Task: estimate the r2SCAN molecular dynamics result for the recoil ejection of HfBr from the surface of monoclinic HfO$_{2}$($\bar{1}$11), bare before 0.8 nm⁻² of HBr was added (collective outward surface-normal recoil of 22.89 eV on HfBr with its co-shared ligands, 6 Hf-O and 2 Br-Hf substrate bonds, Hf 2.03 Å below the highest atom, 1.31 nm² cell, 0 K, one trajectory, ejecta = kicked atoms and ligands that came along, less those that separated).
Answer: KE_⊥ of the departing fragment at 13.3 fs 20.66 eV, KE_⊥ of the departing fragment at 26.8 fs 17.40 eV, KE_⊥ of the departing fragment at 40.3 fs 14.62 eV, KE_⊥ of the departing fragment at 56.8 fs 11.95 eV, KE_⊥ of the departing fragment at 74.8 fs 9.04 eV and KE_⊥ of the departing fragment at 94.3 fs 7.26 eV